Calculated properties

crystal & system & theory & remark & result \\
\hline
Ta$_3$Mo/a-HfSiO$_4$ gate stack & - & r2SCAN meta-GGA & a learned potential made the glass; this method failed a lab check: effective work function on HfO₂ & eWF 4.178 eV \\
Mn$_3$Ta/a-ZrO$_2$ gate stack & - & r2SCAN meta-GGA & a learned potential made the glass; this method failed a lab check: effective work function on HfO₂ & eWF 4.143 eV \\
Ge in place of Ga at the interface of NiAl(001) on GaAs(001) & 1.56×10¹⁴ per cm² & HSE06 hybrid DFT & an idealized interface; the same calculation in r2SCAN failed its lab check on Si and Ge & n-type Schottky barrier height 0.31 eV; φ$_B$,p 1.04 eV \\
ZnS/Mg$_{0.125}$Zn$_{0.875}$S heterojunction, (001) orientation, at the in-plane lattice constant of ZnS & - & HSE06 with spin–orbit coupling & - & conduction-band edge of Mg0.125Zn0.875S above that of ZnS -0.024 eV; valence-band edge of ZnS above that of Mg0.125Zn0.875S 0.107 eV; calculated energy gap of ZnS 3.388 eV; calculated energy gap of Mg0.125Zn0.875S 3.471 eV \\
P42/mnm TiO2(100) on Pm-3m BaZrO3(100) & - & r2SCAN+rVV10 & - & interfacial work of separation 1.23 J/m²; closest atomic contact across the interface 1.78 Å; interface dipole 1.50 eV \\
MgS0.8125Se0.1875/AlAs0.9375Sb0.0625 on AlAs0.9375Sb0.0625(110) & - & HSE06 with spin–orbit coupling & - & valence-band edge of MgS$_{0.8125}$Se$_{0.1875}$ above that of AlAs$_{0.9375}$Sb$_{0.0625}$ -2.138 eV; calculated energy gap of MgS$_{0.8125}$Se$_{0.1875}$ 4.103 eV; calculated energy gap of AlAs$_{0.9375}$Sb$_{0.0625}$ 1.856 eV \\
KTaO$_3$/BaTiO$_3$ heterojunction, (001) orientation, at the in-plane lattice constant of SrTiO$_3$ & - & a dielectric-dependent hybrid with spin–orbit coupling & - & valence-band edge of KTaO$_3$ above that of BaTiO$_3$ -0.541 eV; calculated energy gap of KTaO$_3$ 3.854 eV; calculated energy gap of BaTiO$_3$ 3.203 eV \\
HfO$_2$(110) (Fm$\bar{3}$m) grown on W(110) (Im$\bar{3}$m) & - & r2SCAN+rVV10 & this method missed its lab check & clamped-ion relative permittivity of the film in the thickness direction 4.93 \\
GaN(0001)–NiGa interface & - & r2SCAN meta-GGA & - & γ$_{int}$ 1.19 J/m² \\
TiGe$_2$(010) (Fddd) grown on AuI(001) (P4$_2$/ncm) & - & r2SCAN+rVV10 & - & closest atomic contact across the interface 3.05 Å; interface dipole 0.28 eV \\
SiGe(110)–AuCu interface & - & r2SCAN meta-GGA & - & γ$_{int}$ 0.75 J/m² \\
CuCl(110) (F$\bar{4}$3m)/ZnSiAs$_2$(110) (I$\bar{4}$2d) heterostructure & - & r2SCAN+rVV10 with dielectric-dependent hybrid r2SCAN band edges & this method missed its lab check & valence-band edge of CuCl above that of ZnSiAs$_2$ -0.99 eV; conduction-band edge of CuCl above that of ZnSiAs$_2$ 0.28 eV \\